Calculated properties

ordered ScP0.25As0.75 (space group Cmmm, no. 65), -1.5% uniaxial strain parallel to [010]
functional: r²SCAN-L
calculated band gap: 0.0 eV